Relaxed structures from a DFT study of gaseous ZrF4(NCMe); name: (acetonitrile)tetrafluorozirconium

They can include metastable forms and fragments. An ion may have rearranged or come apart. Learned potentials proposed many of the starting structures.

The anion of ZrF4(NCMe) (2 C, 4 F, 3 H, 1 N and 1 Zr atoms, charge -1, doublet), relaxed in ωB97X-D3(BJ):
11
pbc="F F F"
Zr 0.578 1.039 -1.168
F -0.791 0.04 -2.189
F -0.127 2.68 -2.016
F 2.265 0.94 -2.145
F 0.878 2.114 0.465
C -0.84 -1.212 1.468
C 0.101 -0.654 0.446
N 1.186 -0.926 -0.022
H -1.025 -0.459 2.238
H -0.43 -2.117 1.931
H -1.795 -1.445 0.992

The neutral form of ZrF3(NCMe) (2 C, 3 F, 3 H, 1 N and 1 Zr atoms, doublet), relaxed in ωB97X-D3(BJ):
10
pbc="F F F"
Zr -1.509 0.057 -1
F -1.485 -1.027 -2.569
F -2.318 -0.985 0.397
F -2.615 1.606 -1.137
C 1.547 -0.136 1.101
C 0.573 0.236 0.04
N 0.465 0.968 -0.929
H 1.088 -0.004 2.081
H 1.805 -1.191 0.994
H 2.449 0.476 1.021

The cation of ZrF3(NCMe) (2 C, 3 F, 3 H, 1 N and 1 Zr atoms, charge +1, singlet), relaxed in ωB97X-D3(BJ):
10
pbc="F F F"
Zr -2.376 -0.426 -0.327
F -2.58 -1.023 -2.081
F -2.839 -1.732 0.921
F -3.256 1.188 -0.018
C 2.326 0.418 0.319
C 0.916 0.168 0.119
N -0.204 -0.032 -0.038
H 2.443 1.188 1.085
H 2.808 -0.508 0.642
H 2.762 0.758 -0.623

The anion of ZrF3(NCMe) (2 C, 3 F, 3 H, 1 N and 1 Zr atoms, charge -1, singlet), relaxed in ωB97X-D3(BJ):
10
pbc="F F F"
Zr -1.11 0.358 -1.276
F -0.552 -0.124 -3.104
F -2.413 -1.111 -0.855
F -2.299 1.919 -1.072
C 1.188 -0.448 1.404
C 0.381 0.076 0.243
N 0.664 1.113 -0.44
H 0.567 -0.479 2.305
H 1.503 -1.478 1.205
H 2.072 0.175 1.59
